Cs2Sc(HPO3)2Cl (P-3m1) by G0W0 with spin-orbit coupling -> calculated band gap 8.34 eV
PtIrTeSe3 (#10) by DFT-HSE06 -> calculated band gap 0.23 eV
TiSnO4 (#35) by DFT-r2SCAN -> calculated band gap 2.42 eV
ordered NaSn0.5Ge0.5I1.5Br1.5 (#146) by DD-r2SCANH with spin-orbit coupling -> calculated band gap 3.00 eV
Ga2GeTe (#26) by G0W0 with spin-orbit coupling -> calculated band gap 0.87 eV
Ge2Po3O10 (#2) by DFT-HSE06 -> calculated band gap 3.65 eV
In5Ga3Te20 (I-4) by DFT-HSE06 -> calculated band gap 1.52 eV
PdGa3 (#136) by DFT-r2SCAN -> calculated band gap 0.00 eV
Na6O(PO4)Cl (#216) by DFT-HSE06 -> calculated band gap 4.08 eV
ordered Mg0.75Cd0.25Sb2 (#21) by r2SCAN+rVV10 -> calculated band gap 1.09 eV
V4S7 (#11) by DFT-HSE06 -> calculated band gap 0.00 eV
Cd4AsI5 (#156) by DFT-HSE06 -> calculated band gap 0.29 eV
ordered In0.25Ga0.75O2H (#6) by DFT-HSE06 -> calculated band gap 4.61 eV
TiGe7O16 (#10) by DFT-HSE06 -> calculated band gap 3.19 eV
Rb2AgGaAs2 (#72) by DD-r2SCANH with spin-orbit coupling -> calculated band gap 1.33 eV
Lu3ZrN4 (#12) by DFT-r2SCAN -> calculated band gap 0.00 eV
ScAlF6 (#148) by DD-r2SCANH -> calculated band gap 13.87 eV
PbSe (lead monoselenide) (#63) by HSE06 with spin-orbit coupling -> calculated band gap 0.79 eV [experimental value: PbSe (Fm-3m): band gap = 0.27 eV (approximate)]
ScGa3HO5 (#12) by DFT-HSE06 -> calculated band gap 2.10 eV
ScZr3MoTc7 (#8) by DFT-r2SCAN -> calculated band gap 0.00 eV
MgF2 (Pbcn) by DFT-HSE06 -> calculated band gap 9.58 eV [experimental value: MgF2 (P42/mnm): band gap = 12.0 eV]
AlGeTaO6 (#102) by DFT-r2SCAN -> calculated band gap 2.65 eV
β-Zn3(PO4)2 (P21/c) by r2SCANh -> calculated band gap 5.04 eV
BaCuScTe3 (#63) by DFT-HSE06 -> calculated band gap 0.91 eV
InGaTe5 (I-4), start: r²SCAN by GW (G0W0@r2SCAN) -> calculated band gap 1.60 eV
Al3Ge (P2/c), no spin by DFT-r2SCAN -> calculated band gap 0.00 eV
Hf2WC3 (#166) by DFT-r2SCAN -> calculated band gap 0.00 eV
BaPbBiAsF4 (P3m1) by DFT-HSE06 -> calculated band gap 1.27 eV
Be3Si4CN6 (#146) by DFT-r2SCAN -> calculated band gap 3.72 eV
In4Ta4O3(CN2)F16 (#107), nonmagnetic calculation by DFT-HSE06 -> calculated band gap 4.11 eV
Ga2Al4Sb3As3 (#5) by r2SCAN+rVV10 -> calculated band gap 1.38 eV
LiMgGe (Pnma), no spin by DFT-r2SCAN -> calculated band gap 0.00 eV